Calculated properties

GaPtZrLi [F-43m] | r2SCAN | E_onset (α = 10 μm⁻¹) 2.105 eV | optical reflectance for 589 nm light 51.33 % | refractive index at a wavelength of 589 nm 6.017 | refractive index at a wavelength of 193 nm 1.375 | imaginary refractive index (193 nm) 2.945
Cd2CaAsSb [P3m1] | PET-OMat-S (machine-learned potential) | bulk modulus B0 43 GPa
Ga6NP5 [P3m1], biaxially strained by +0.5% in the (0001) plane | PBEsol | V/N 18.7 Å^3/atom
Al4IrCeGe2 [P4/mmm] | PBEsol | spin polarization ratio near the Fermi energy 65.78 % | largest on-site spin moment 0.533 μ_B